DFT results

According to GAM, ZrTi2N3 (P-6m2) has a DOS within ~0.4 eV of EF of 0.369 states/eV per atom.